Simulation summary

formula, symmetry, case, functional, remark, total magnetic moment per atom [μB per atom], measured
Heusler Co₂HfSn, -, -, r2SCAN, -, 0.5, saturation moment per atom 0.388 μB (L2_1)
tetragonal NiPdPt₈, P4/m, +0.8% biaxial strain in the (001) plane, PBEsol, -, 0.1, -
Sn2V2CGe3, Pmm2, -, HSE06, doubtful: the cell isn't fully relaxed, 0.4, -
tetragonal Co₂MnPd, P4mm, at 6 GPa, AM05, -, 1.8, -
VPd3Au2, Cmmm, on the lattice of TiPd3Au2, r2SCAN, -, 0.3, -
Li2CoSnO4, P2/m, -, r2SCAN, -, 0.4, -
BeMn4Se2Te3, Cm, -, r2SCAN+rVV10, not the ground state, 2.0, -
monoclinic FeRbTe₂, C2/c, -, r2SCAN0, -, 0.0, -